Computed values

We ran r²SCAN+DMFT at 600 K, paramagnetic, with an assumed rate for phonons on Mg2IrTcO6 (R3) (double counting: following, bands: r2scan, kelvin: 600) and found that its dc resistivity ρ at T = 600 K (DMFT) is 351 micro-ohm cm and its S (DMFT, 600 K) is 46 uV/K.